DFT results

compound  space group  case  theory  frequency of the lowest Γ-point optical mode (negative values denote imaginary frequencies) [cm-1]
Mg2Pd  I4/mmm  on the lattice of Ti2Pd  optB86b-vdW  210.0
Sn$_2$PbSi  No. 5  -  r²SCAN  32.23
K$_2$NaInBr$_4$  No. 10  -  HSE  36.18
Cd$_4$ZnS$_3$Se$_2$  No. 160  -  r²SCAN  25.91